rutile GeO2 (P42/mnm) with Zr/(Zr+Ge) = 6.25% (2.2×10²¹ cm⁻³), without spin-orbit coupling, periodic arrangement of neutral dopant atoms, undoped bulk r2SCAN cell dimensions
functional: r2SCAN meta-GGA
remark: not checked against measurements
centroid of the second-lowest Zr d resonance in the conduction band, measured from the valence band maximum: 5.42 eV
lower band edge of the next-to-lowest Zr d level inside the conduction band, above EV: 4.87 eV
upper edge of the second-lowest zirconium d level in the conduction band above the valence-band maximum: 5.89 eV
filling fraction of the second-lowest-lying Zr d state in the conduction band: 0.0 %
fraction of the second-lowest Zr d conduction-band state localized on Zr: 62 %